Crystal & Symmetry & Case & Functional & Result \\
\hline
GaTi8N4 & I4/m & dilute Rh solute & DFT-r2SCAN & enthalpy of dissolution per Rh atom -1.38 eV; solution energy of Rh referenced to its chemical potential at saturation -0.09 eV; misfit volume of Rh -2.7 Å3 \\
Ti3C & Immm & single rhodium impurity atom & DFT-r2SCAN & enthalpy of dissolution per Rh atom -0.22 eV; solution energy of Rh referenced to its chemical potential at saturation 1.78 eV; misfit volume of Rh -5.6 Å3 \\
GaHf3C2 & P63/mmc & single rhodium impurity atom & DFT-r2SCAN & enthalpy of dissolution per Rh atom -0.07 eV; solution energy of Rh referenced to its chemical potential at saturation 1.41 eV; misfit volume of Rh -2.7 Å3 \\
C40 TaSi2 & P6422 & single rhodium impurity atom & DFT-r2SCAN & enthalpy of dissolution per Rh atom -0.33 eV; solution energy of Rh referenced to its chemical potential at saturation 1.40 eV; misfit volume of Rh -3.7 Å3; binding energy of the rhodium–vacancy complex 0.74 eV \\
β-V2N & P-31m & dilute Rh solute & DFT-r2SCAN & enthalpy of dissolution per Rh atom 1.75 eV; solution energy of Rh referenced to its chemical potential at saturation 2.12 eV; misfit volume of Rh 2.4 Å3 \\
TaTi2C2 & C2/c & single rhodium impurity atom & DFT-r2SCAN & enthalpy of dissolution per Rh atom 1.38 eV; solution energy of Rh referenced to its chemical potential at saturation 2.76 eV; misfit volume of Rh -3.2 Å3 \\
CaF2-type CoSi2 & - & single rhodium impurity atom & DFT-r2SCAN & enthalpy of dissolution per Rh atom -1.45 eV; solution energy of Rh referenced to its chemical potential at saturation 0.27 eV; misfit volume of Rh 6.9 Å3 \\
Nb2B3 & Cmcm & single rhodium impurity atom & DFT-r2SCAN & enthalpy of dissolution per Rh atom 0.21 eV; solution energy of Rh referenced to its chemical potential at saturation 0.69 eV; misfit volume of Rh -2.4 Å3 \\
Zr5BN4 & I4/m & single rhodium impurity atom & DFT-r2SCAN & enthalpy of dissolution per Rh atom 1.68 eV; solution energy of Rh referenced to its chemical potential at saturation 3.08 eV; misfit volume of Rh 9.8 Å3 \\
FeAlSi2 & Cmcm & dilute Rh solute & DFT-r2SCAN & enthalpy of dissolution per Rh atom -1.93 eV; solution energy of Rh referenced to its chemical potential at saturation 0.75 eV; misfit volume of Rh 6.9 Å3 \\
AlNb3C & Cmcm & single rhodium impurity atom & DFT-r2SCAN & enthalpy of dissolution per Rh atom -0.06 eV; solution energy of Rh referenced to its chemical potential at saturation 1.58 eV; misfit volume of Rh -0.4 Å3 \\
Ir2Si & Pnma & single rhodium impurity atom & DFT-r2SCAN & enthalpy of dissolution per Rh atom -0.42 eV; solution energy of Rh referenced to its chemical potential at saturation -0.06 eV; misfit volume of Rh -0.6 Å3 \\